Computed values

Task: estimate the PBEsol result for CaCdAsH (space group P63mc) (+0.5% uniaxial strain along [11-20]).
Answer: lowest optical phonon at the zone centre (negative if imaginary) 60.22 cm⁻¹

Task: estimate the RS-DDH result for BaSrTe$_{2}$ (space group #166) (+3% [11$\bar{2}$0] uniaxial strain).
Answer: calculated band gap 2.6 eV

Q: What does PBEsol give for HfSiGe$_{2}$O$_{8}$ (space group #10)?
A: The mean electron effective mass is 0.38 m_e.

Q: What does r2SCAN+D3(BJ) give for Zr3Ti3Te4 (space group Amm2)?
A: The lattice constant a is 5.105 Å, the lattice constant b is 5.105 Å, the lattice constant c is 18.12 Å, the density is 6.521 g/cm³, the mean distance to the nearest neighbour is 2.863 Å and the shortest distance from Ti to its first shell of neighbours is 2.832 Å.